Formula, Space group, Method, Remark, Result
rhombohedral Cd3Mg2S2Se3, "R3m, rhombohedral", rVV10, -, harmonic average of the effective mass of holes over crystal directions 0.292 m0
orthorhombic BIn3P4, "Amm2, orthorhombic", DFT (PBEsol), without LO-TO splitting, highest Γ-point phonon frequency 594 cm-1
trigonal BaInLaZn3, "P3m1, trigonal", r2SCAN meta-GGA, -, density ρ 5.977 g/cm3; average nearest-neighbor distance 2.979 angstrom; a 4.798 angstrom; unit-cell edge length c 8.182 angstrom; avg. distance from Zn to its 7 NNs 3.006 angstrom; avg. distance from In to its 7 NNs 3.070 angstrom
monoclinic S2SeSi2, "Cc, monoclinic", DFT (PBEsol), doubtful, average volume per atom 27.6 Å³ per atom
trigonal Al4BaO8Sr, "P-31m, trigonal", DFT (PBEsol), -, low-frequency dielectric constant 12.4
Sn2C, I-4m2, HSE06 hybrid DFT, -, average volume per atom 21.7 Å³ per atom
BaSr2Mg2As4, C2/m, PET-OMat-S (machine-learned potential), -, isotropic shear modulus μ (Hill approximation) 24.45 GPa; VRH Young's modulus 61.32 GPa; largest normal-mode wavenumber at the simulation cell's Brillouin-zone center 271.8 cm-1; ΔE_mix vs. C2/m Ba3Mg2As4 and C2/m Sr3Mg2As4 21.92 meV atom⁻¹; Poisson's ratio from the Hill-averaged bulk and shear moduli 0.254; longitudinal sound velocity vl (polycrystalline) 4.144 km s⁻¹
tetragonal AlGa6N8Sc, "P-42m, tetragonal", r2SCAN meta-GGA, -, electron effective mass m* 0.24 m0